Simulation summary

α-cristobalite SiO2(101) with 4.9 single silanols per nm², band of the O-H stretch of weakly hydrogen-bonded OH bonded to Si and Zn (one mode per cell) at the reacting site before the step Zn-O-H* + Hf(NMe2)4 → Zn-O-Hf(NMe2)3* + HNMe2 (earlier: ZnMe2 binds at O-H and loses Me as CH4, then H2O replaces the grafted group's Me with OH, releasing CH4), 1.6 nm² cell
functional: rev-vdW-DF2
remark: not checked against measurements
infrared intensity (per cell, field normal to the surface): 0.4 km/mol